compound  theory  C–H distance in the transition state, breaking bond [Å]  H-O bond length in the transition state (forming bond) [Å]  TS imaginary mode frequency with a frozen slab (absolute value) [cm⁻¹]  net Bader charge of the adsorbate at the transition state [e]  zero-point energy contribution to the forward activation barrier [eV]
step in which adsorbed CHCHCCH$_{2}$O and adsorbed O react to give adsorbed CCHCCH$_{2}$O and adsorbed OH on Ru(10-11)  rev-vdW-DF2  1.40  1.25  1538  -1.76  -0.14